Simulation summary

At the PBEsol level, Pd2NiPtGe4 (Pm) (1 + 1 superlattice) shows a volume per atom of 15 Å³ per atom.

At the LDA level, a freestanding sheet of PtSSe (remark: doubtful: it includes the strain energy of another functional's geometry) shows an E_f of -0.4 eV/atom.